r2SCAN run on monoclinic GaTaO₄ (space group C2/m, #12), at 600 kelvin finished: a-axis lattice thermal conductivity = 3.1 W m⁻¹ K⁻¹, lattice thermal conductivity along the b axis = 4.2 W m⁻¹ K⁻¹, lattice thermal conductivity κ_l in the c direction = 3.6 W m⁻¹ K⁻¹
r2SCAN+rVV10 run on monoclinic ErCl₃ (space group C2/m, #12), at 300 kelvin finished: phonon thermal conductivity (κ_ph) = 1.2 W m⁻¹ K⁻¹, isotopically pure lattice thermal conductivity = 1.2 W m⁻¹ K⁻¹, lattice contribution to the thermal conductivity with 100 nm grains = 0.96 W m⁻¹ K⁻¹, lattice component of thermal diffusivity = 0.90 mm²/s, volumetric heat capacity at constant volume = 1.34 MJ/(m³ K), heat-capacity-weighted anharmonic linewidth-to-frequency ratio in percent = 3.8
r2SCAN run on orthorhombic CaPdP₂O₇ (space group Imma, #74), at 600 kelvin finished: a-axis lattice thermal conductivity = 2.1 W m⁻¹ K⁻¹, lattice thermal conductivity along the b axis = 1.8 W m⁻¹ K⁻¹, lattice thermal conductivity κ_l in the c direction = 2.2 W m⁻¹ K⁻¹
r2SCAN+rVV10 run on cubic Y₂GeSe₄ (space group Fd3̄m, #227), at 300 kelvin finished: phonon thermal conductivity (κ_ph) = 1.9 W m⁻¹ K⁻¹, isotopically pure lattice thermal conductivity = 1.9 W m⁻¹ K⁻¹, lattice contribution to the thermal conductivity with 100 nm grains = 1.5 W m⁻¹ K⁻¹, lattice component of thermal diffusivity = 1.4 mm²/s, volumetric heat capacity at constant volume = 1.39 MJ/(m³ K), heat-capacity-weighted anharmonic linewidth-to-frequency ratio in percent = 2.2
r2SCAN run on orthorhombic BaGa₂O₄ (space group Cmc2₁, #36), at 600 kelvin finished: a-axis lattice thermal conductivity = 1.4 W m⁻¹ K⁻¹, lattice thermal conductivity along the b axis = 1.4 W m⁻¹ K⁻¹, lattice thermal conductivity κ_l in the c direction = 1.5 W m⁻¹ K⁻¹
r2SCAN run on monoclinic AgScV₂O₇ (space group C2, #5), at 300 kelvin finished: phonon thermal conductivity (κ_ph) = 1.4 W m⁻¹ K⁻¹, isotopically pure lattice thermal conductivity = 1.4 W m⁻¹ K⁻¹, lattice contribution to the thermal conductivity with 100 nm grains = 1.3 W m⁻¹ K⁻¹, lattice component of thermal diffusivity = 0.63 mm²/s, volumetric heat capacity at constant volume = 2.28 MJ/(m³ K), heat-capacity-weighted anharmonic linewidth-to-frequency ratio in percent = 6.1
r2SCAN+rVV10 run on tetragonal LaOI (space group P4/nmm, #129), at 300 kelvin finished: a-axis lattice thermal conductivity = 8.5 W m⁻¹ K⁻¹, lattice thermal conductivity along the b axis = 8.5 W m⁻¹ K⁻¹, lattice thermal conductivity κ_l in the c direction = 1.1 W m⁻¹ K⁻¹
r2SCAN run on rhombohedral BaHf(BO₃)₂ (space group R3̄c, #167), at 300 kelvin finished: phonon thermal conductivity (κ_ph) = 2.0 W m⁻¹ K⁻¹, isotopically pure lattice thermal conductivity = 2.0 W m⁻¹ K⁻¹, lattice contribution to the thermal conductivity with 100 nm grains = 1.8 W m⁻¹ K⁻¹, lattice component of thermal diffusivity = 0.96 mm²/s, volumetric heat capacity at constant volume = 2.09 MJ/(m³ K), heat-capacity-weighted anharmonic linewidth-to-frequency ratio in percent = 3.6